Computed values

At the HSE level, the F-vacancy pair (F$_{O}$–Vac$_{O}$) in low quartz (SiO$_{2}$) (most stable geometry for each charge state) (remark: not checked against measurements) shows an algebraically smallest eigenvalue of P$_{ij}$, the elastic dipole tensor, in the +1 charge state with E$_{F}$ at the valence-band edge (positive if the crystal expands) of -10.5 eV, a P$_{2}$ (principal elastic dipole components ordered P$_{1}$ ≤ P$_{2}$ ≤ P$_{3}$, positive = expansive), q = +1, E$_{F}$ = E$_{VBM}$ of -0.9 eV and a highest principal component of the elastic dipole tensor, P$_{max}$ (charge state +1, Fermi level at the valence band maximum, positive for expansion of the host) of 1.6 eV.
According to HSE, interstitial C in β-Si$_{3}$N$_{4}$ (charge +3, spin 1/2, about Cs symmetry, nucleus: N with 1 C at 1.43 Å and 3 Si at 1.86 to 1.89 Å, 1.43 Å from the atom with the most spin, mean of 2 alike) has a ¹⁴N HFC principal value A$_{ii}$ (lowest in magnitude) of 3.11 MHz, a nitrogen-14 hyperfine interaction tensor eigenvalue with the middle absolute value of 3.90 MHz, a largest-magnitude principal value of the ¹⁴N hyperfine tensor of 13.3 MHz and a core contribution to A$_{iso}$(¹⁴N) of -1.88 MHz.